First-principles data

## Hg3MgS6Zn2 (P3m1), -1.5% uniaxial strain along [0001]
GGA-PBE results
volume: 24 Å³/atom

## ScCu2InO4 (P-3m1)
MACE-MPA-0 (machine-learned potential) results
volume: 14 Å³/atom

## InN3Sc2 (P-3m1)
PET-OMAD-S (machine-learned potential) results
volume: 12 Å³/atom

## GeMoS2Se2 (Cm)
rev-vdW-DF2 results
volume: 21 Å³/atom